Simulation summary

a-InGaZnO4 at a low density of 5.53 g/cm³, In atom (with a share of the trapped electrons; neighbours O at 2.06, 2.15 and 2.49 Å; nearest metal Zn at 2.56 Å; 1.89 Å from the defect) at an O vacancy holding one H (charge -1; as H on metal; the missing O was bonded to 1 In and 2 Zn; nearest metals Zn at 1.2 Å, In at 1.9 Å, Zn at 2.1 Å, Ga at 3.1 Å and Zn at 3.7 Å) / LAK ΔSCF on r²SCAN geometries (remark: not checked against measurements; a learned potential made the glass; metals trap two of the electrons, and in HSE06 such forms are almost never as stable as charge +1; includes a lasting rearrangement of the glass; without the cell's charged background, about 0.2 eV higher per unit of positive charge) / ΔBE(In 3d) relative to the In mean in the defect-free film: -0.40 eV